DFT results

* reaction Ru(CO)* → Ru* + CO* on Ru(0001) precovered with 9.8 CO per nm², 1.02 nm² surface supercell: optB88-vdW//rev-vdW-DF2 (remark: the same calculation in rev-vdW-DF2 missed its lab check on clean surfaces' barriers; only an estimate, as no saddle converged) energy of the transition state less that on the clean surface, both relative to the gas 0.87 eV
* MoOF* → MoF* + O* on Mo(110) precovered with 7.1 N/nm², 1.12 nm² surface supercell: rev-vdW-DF2 (remark: this method missed its lab check on clean surfaces' barriers; the barrier may be too high, as the path starts above the reactants' lowest state; the saddle has no imaginary mode on a rigid slab) energy of the transition state less that on the clean surface, both relative to the gas 0.18 eV
* (CH3)3CN* dissociation to CH3C(CH2)(CH3)N* + H* over Si-precovered, Si-terminated tetragonal MoSi2(112) (16.9 adatoms/nm²), 1.24 nm² surface supercell: rev-vdW-DF2 (remark: this method missed its lab check on clean surfaces' barriers; the layer has a lower arrangement that the search missed; the surface itself rearranges; counts from the reactant's rearranged layer) energy of the transition state less that on the clean surface, both relative to the gas -0.07 eV
* surface reaction Rh(CH2CHCH2)3_ads → Rh(CH2CHCH2)2(CH2CHCH)_ads + H_ads on Rh(111) with 3.2 × 10¹⁴ cm⁻² of preadsorbed CH2CHCH2, 1.57 nm² surface supercell: optB88-vdW//rev-vdW-DF2 (remark: the same calculation in rev-vdW-DF2 missed its lab check on clean surfaces' barriers; it binds differently on the clean surface) energy of the transition state less that on the clean surface, both relative to the gas 1.15 eV
* reaction TiCpCl* → TiCl* + (Cp)* on Si-terminated C54-TiSi2(111) precovered with 8.8 Si per nm², 1.36 nm² surface supercell: RPBE//rev-vdW-DF2 (remark: the saddle is mainly another motion than the bond's breaking; the clean surface's value is doubtful) energy of the transition state less that on the clean surface, both relative to the gas -0.06 eV
* reaction HF* → F* + H* on Al-terminated θ-CuAl2(001) precovered with 10.9 F per nm², 1.46 nm² surface supercell: r²SCAN+rVV10//rev-vdW-DF2 (remark: the same calculation in rev-vdW-DF2 missed its lab check on clean surfaces' barriers; the layer has a lower arrangement that the search missed; the barrier may be too high, as the path starts above the reactants' lowest state; the surface itself rearranges; counts from the reactant's rearranged layer; the top may be too high, as its layer is in a higher form than the reactant's; the search may have missed a lower arrangement of the layer; may include a further rebuilding of the surface; the saddle is mainly another motion than the bond's breaking; the clean surface's value is doubtful) energy of the transition state less that on the clean surface, both relative to the gas 0.35 eV
* the reaction AlI3* → AlI2* + I* on Al/Ni-terminated NiAl(110) precovered with 12.8 Al per nm², 0.94 nm² cell: r²SCAN+rVV10//rev-vdW-DF2 (remark: the same calculation in rev-vdW-DF2 missed its lab check on clean surfaces' barriers; the clean surface's value is doubtful) energy of the transition state less that on the clean surface, both relative to the gas 0.96 eV
* the reaction SiH2Cl2* → SiH2Cl* + Cl* on Co/Si-terminated CoSi(100) precovered with 20.5 Co per nm², 1.17 nm² cell: optB88-vdW//rev-vdW-DF2 (remark: the same calculation in rev-vdW-DF2 missed its lab check on clean surfaces' barriers; the saddle is mainly another motion than the bond's breaking; it binds differently on the clean surface; further bonds break past the saddle) energy of the transition state less that on the clean surface, both relative to the gas 0.55 eV
* reaction Ir(acac)(CO)2* → Ir(CH3C(O)CC(CH3)O)(CO)2* + H* on Ir(111) precovered with 5.6 CO per nm², 1.61 nm² cell, acac: acetylacetonate: RPBE//rev-vdW-DF2 (remark: the clean surface's cell may differ in width) energy of the transition state less that on the clean surface, both relative to the gas 1.99 eV